## B4 ZnO, N_O-V_O, defect charge +2, Cs point symmetry
PBEsol at r²SCAN's lattice results
mean separation of the defect's nitrogen atom from 2 neighbouring zinc atoms: 1.888 angstrom